Simulation summary

Ta2C (space group P-3m1), dissolved Au, rich limits set by the pure elements or spontaneous vacancies, ignoring other compounds by r2SCAN (remark: this method missed its lab check) -> Ta-rich equilibrium activation enthalpy of diffusion via V_Ta, with its most stable site as the zero of energy 7.78 eV, Q (V_Ta mechanism, equilibrium, C-rich, from the most stable site) 6.68 eV
TaSi2 (space group P6222), Ir in solid solution, Δμi ≤ 0 and vacancy E_f ≥ 0 as the only bounds on the rich limits, no limits from other compounds by r2SCAN (remark: this method missed its lab check; this route is in doubt) -> Ta-rich equilibrium activation enthalpy of diffusion via V_Ta, with its most stable site as the zero of energy 10.11 eV, Q (V_Ta mechanism, equilibrium, Si-rich, from the most stable site) 7.59 eV
TaN (space group P-62m), Sc in solid solution, Δμi ≤ 0 and vacancy E_f ≥ 0 as the only bounds on the rich limits, no limits from other compounds by RPBE on r2SCAN geometries (remark: the same calculation in r2SCAN missed its lab check; may not be converged with the cell's size; this route is in doubt) -> Ta-rich equilibrium activation enthalpy of diffusion via V_Ta, with its most stable site as the zero of energy 6.14 eV, Q (V_Ta mechanism, equilibrium, N-rich, from the most stable site) 4.18 eV